Simulation summary

Ge3Si3N8 (space group R3) was studied in PBEsol, where its electron band mass equals 0.35 m0.
LiSbTe2 (space group R-3m) was studied in r²SCAN+D3(BJ) (remark: doubtful), where its electron band mass equals 0.24 m0.
Within PBEsol, Cd4HgTe5 (space group Imm2, No. 44) (ε = +1.5% along [100], all other strain components zero) (remark: doubtful: the gap is so narrow that the bands may be inverted) is found to have an electron band mass of 0.03 m0.
Within TASK, MoSSe (space group P63mc, No. 186) (uniaxial [1-100] strain of +1.6%) (remark: doubtful) is found to have an electron band mass of 0.60 m0.
Within r²SCAN, In7AlP7As (space group Pm, No. 6) ((001)-plane biaxial strain: +1.5%) is found to have an electron band mass of 0.08 m0.
YLuAl2O6 (space group P21/c, No. 14) was studied in r²SCAN, where its electron band mass equals 0.42 m0.
GeSi2N4 (space group P21/m) was studied in PBEsol, where its electron band mass equals 0.43 m0.
GeZnO2 (space group P3m1, No. 156) was studied in LDA, where its electron band mass equals 0.36 m0.
aluminium nitride (space group F-43m, No. 216) was studied in LDA, where its electron band mass equals 0.36 m0.
Mg2PBr (space group R3m, No. 160) was studied in r²SCAN+D3(BJ), where its electron band mass equals 0.24 m0.
calcium carbodiimide (space group R-3m, No. 166) (under +3% shear between [0001] and [1-100]) was studied in PW91, where its electron band mass equals 0.62 m0.
Within GFN1-xTB (tight binding), Ge3Si5 (space group Cm, No. 8) (uniaxial [100] strain of -0.75%) (remark: doubtful: the gap is so narrow that the bands may be inverted) is found to have an electron band mass of 0.29 m0.